Computed values

Fe1 In1 Pd6 in P4/mmm, No. 123, Cd-on-In substitution, 1 of 4 replaced | r²SCAN | density of states within about 0.4 eV of the Fermi level: 0.672 states/eV per atom | spin polarisation near the Fermi level: -17.73 % | net spin moment of the cell: 18.36 μB | largest spin moment on one atom: 3.588 μB
Mg2Fe3P in R-3m, Zn substituting for Fe, 1 in 12 | PBEsol (remark: not the ground state) | density of states within about 0.4 eV of the Fermi level: 0.727 states/eV per atom | spin polarisation near the Fermi level: -32.77 % | net spin moment of the cell: 16.65 μB | largest spin moment on one atom: 1.737 μB
Al3 Cu1 Ga4 La2 in C222, No. 21, Sn-on-Ga substitution (site 2 of 3), 1 of 12 replaced | r²SCAN | density of states within about 0.4 eV of the Fermi level: 0.301 states/eV per atom
A15 Nb3Ir, Re-on-Ir substitution, 1 of 8 replaced | r²SCAN+SOC | density of states within about 0.4 eV of the Fermi level: 0.648 states/eV per atom